Computed values

compound  space group  functional  result
Cu2SnBr6  R-3  optB86b-vdW  mean atomic volume 27 A^3/atom
sodium tin nitride (NaSnN)  P6_3mc, No. 186  r2SCAN+rVV10  electron band mass 0.23 m_0